Cs1 Ta1 Te3 (P63/mmc, No. 194); r²SCAN; calculated energy band gap 0.00 eV